Simulation summary

At the ωB97M-V/SMD//B3LYP-D4 with no outer waters level, the neutral complex [Ti(C3H6NO2)(OH)3(H2O)] in water (distorted octahedral, singlet, ligand bound by 1 amine N and 1 carboxyl O; ligand, in any protonation state: β-alaninate) shows an ε_HOMO of -10.088 eV, an orbital energy of the possibly diffuse LUMO of 0.531 eV, a continuum solvation free energy ΔG_solv of -193.1 kJ mol⁻¹ and a molecular electric dipole moment of 17.07 D.
At the r2SCAN level, aluminium (Fm-3m) (shear plane (111), shear direction [11-2], isotropic tension held at 2 GPa, remaining stresses relaxed, with the hydrostatically expanded crystal as the stress and strain reference) (remark: past the first instability in r2SCAN) shows a shear-induced dilatation at 17.5% shear strain of 1.7 %, a shear-induced dilatation at 19.2% shear strain of 1.9 %, a shear-induced dilatation at 21% shear strain of 2.1 % and a shear-induced dilatation at 24.5% shear strain of 2.5 %.
At the r2SCAN level, a Ga atom (with a share of the trapped electrons; neighbours O at 1.90, 1.91 and 1.93 Å; nearest metal Zn at 2.38 Å; 2.76 Å from the defect) at interstitial H (charge -1; as a hydroxyl; nearest metals Zn at 2.5 Å, Ga at 2.7 Å, Ga at 2.8 Å, Zn at 2.8 Å and In at 2.9 Å) in non-crystalline InGaZnO4 formed by cooling at 3 kelvin per picosecond (remark: a learned potential made the glass; metals trap two of the electrons, and in HSE06 such forms are almost never as stable as charge +1) shows a change in atomic-sphere s occupancy Δn_s (same atom, with the defect minus without) of 0.11.
According to LAK on r2SCAN geometries, an O atom (bonded to 2 In and 2 Ga at 1.88 to 2.51 Å) in a-In–Ga–Zn–O with cation ratio In:Ga:Zn = 2:1:1 (quenched structure 4, no defects) (remark: such values missed their lab check; a learned potential made the glass; the sign means little, as η is near 1) has a C_Q (e²qQ/h) of ¹⁷O of -2.61 MHz.
At the transition-state theory on r2SCAN+rVV10 level, the reaction O-H* + HfCp(NMe2)3 → O-Hf(C5H5)(NMe2)2* + HNMe2 (HfCp(NMe2)3 = (cyclopentadienyl)tris(dimethylamido)hafnium) at a full inhibitor layer of butanoic acid (bound by nPrCOOH + OH* → C4H7O2* + H2O; 3.4 per nm²) on OH-terminated amorphous SiO2 (4.1 OH nm⁻²) (1.45 nm² supercell, gas pressure 10 Pa) (remark: not checked against measurements; from a constrained structure, not a true saddle; one patch of a glass that a learned potential made; the slab has a lower form; with estimated vibrations) shows an Arrhenius activation energy of the reaction from the adsorbed state at 250 °C of 1.17 eV, a log₁₀ of the Arrhenius prefactor for the surface reaction starting from the adsorbed state, in s⁻¹, at 250 °C of 10.2, a log10 of the rate constant from the adsorbed state in s⁻¹ at 250 °C of -1.0 and a log10 of the reaction probability at 250 °C of -13.1.
At the optB88-vdW//r2SCAN+rVV10 level, the reaction [C6H5N]H* + AlEt3 → [C6H5N]AlEt2* + C2H6 (AlEt3 = triethylaluminium) at a full inhibitor layer of aniline (bound by aniline → C6H6N* + ½ H2; 1.9 per nm²) on bare Ru(0001) (1.57 nm² cell) (remark: not checked against measurements) shows a reaction energy before product desorption, relative to the separated reactants of -1.95 eV and a ΔE, separated reactants → separated products of -2.25 eV.
According to PBEsol, monoclinic (P21/c) Hf0.5Zr0.5O2 with Sr on 3.12% of the cation sites and compensating vacancies on 1.56% of the O sites (clamped to the polar phase's (001) plane at -3% biaxial strain, in its own lowest orientation, one quasi-random Zr16Hf15SrO63 cell) (remark: not checked against measurements) has a shortest pseudocubic lattice parameter of 4.889 Å, an intermediate axis length of the pseudocubic unit cell of 5.095 Å and a longest pseudocubic lattice constant of 5.414 Å.
At the rev-vdW-DF2//r2SCAN+rVV10 level, the reaction NH3(g) → N(surface) + 3/2 H2(g) on initially clean Cu(110) after adsorption of 2.8 N atoms per nm² (A = 0.72 nm² per surface cell) (remark: r2SCAN+rVV10 missed its lab check) shows a mean reaction energy between zero coverage and this coverage of 1.65 eV.